DFT results

transition-state theory on HSE06-D3(BJ)//r2SCAN+rVV10 with a ωB97M-V cluster correction gives the reaction O-H* + SiH2Cl2 → O-SiH2Cl* + HCl (first ligand exchange) on Si(100)-(2×1), with one OH and one H on each dimer, and every OH on the same side of the row (1.18 nm² cell) (remark: r2SCAN+rVV10 missed its lab check on barriers) a log10 of the rate of crossing the barrier in s⁻¹ (from the gas at 1 Torr, per free site, 100 °C) of 0.1, a log10 of the rate of crossing the barrier in s⁻¹ (from the gas at 1 Torr, per free site, 200 °C) of 0.2, a log10 of the rate of crossing the barrier in s⁻¹ (from the gas at 1 Torr, per free site, 300 °C) of 0.2, a log10 of the rate of crossing the barrier in s⁻¹ (from the gas at 1 Torr, per free site, 400 °C) of 0.2, a log10 of the rate constant of crossing the barrier in s⁻¹ (from the adsorbed state, 100 °C) of 5.1 and a log10 of the rate constant of crossing the barrier in s⁻¹ (from the adsorbed state, 200 °C) of 6.5.
transition-state theory on HSE06-D3(BJ)//r2SCAN+rVV10 predicts that the reaction O-SiH(NMe2)2* + H → O-Si(NMe2)2* + H2 (hydrogen abstraction by a radical; following O-H* + SiH(NMe2)3 → O-SiH(NMe2)2* + HNMe2; the grafted Si is bonded to one O of the surface) on OH-terminated α-cristobalite SiO₂(101), 4.9 single SiOH/nm² (cell cross-section 1.63 nm² parallel to the surface) (remark: not checked against measurements) has a log10 of the rate of crossing the barrier in s⁻¹ (from the gas at 1 Torr, per free site, 100 °C) of 5.4, a log10 of the rate of crossing the barrier in s⁻¹ (from the gas at 1 Torr, per free site, 200 °C) of 5.5 and a log10 of the rate of crossing the barrier in s⁻¹ (from the gas at 1 Torr, per free site, 300 °C) of 5.6.